Computed values

1. the aqueous cleavage of the B-O bond of [B(OH)3-OH]⁻ by H2O2 (keeping its O-O bond), 3 further explicit waters, etchant at 1 mol/L, dissociative path: LC-ωPBE-D3(BJ)/SMD//B3LYP-D4 (remark: this method missed its lab check) reactant-complex free energy at 25 °C, referenced to the free reactants 7.8 kJ/mol, Gibbs energy of the first transition state relative to the separated reactants (B-O breaks and H transfer, 25 °C) 57.0 kJ/mol, ΔG(intermediate) vs. separated reactants (bond broken, site left vacant, 25 °C) 16.9 kJ/mol, relative free energy of TS2 at 25 °C (B-O bond formation, separated reactants taken as zero) 43.0 kJ/mol, Gibbs free energy of the product complex relative to the separated reactants at 25 °C 3.3 kJ/mol